DFT results

Q: What does DD-PBE0 on HSE06 geometries give for a complex of C substituting for O and Ta substituting for Hf in m-HfO2 (charge 0, spin 1/2, on the O site with 4 Hf at a mean 2.20 Å, about C1 symmetry, nucleus: Ta with 6 O at 1.96 to 2.26 Å and 1 C at 2.03 Å, part of the defect, 2.03 Å from the atom with the most spin) (remark: transition-metal guests' couplings missed their lab check; this charge is never the stable one; the PAW potential made test molecules' isotropic parts too large; the isotropic part lacks core polarization)?
A: The isotropic ¹⁸¹Ta hyperfine coupling a is -65.4 MHz.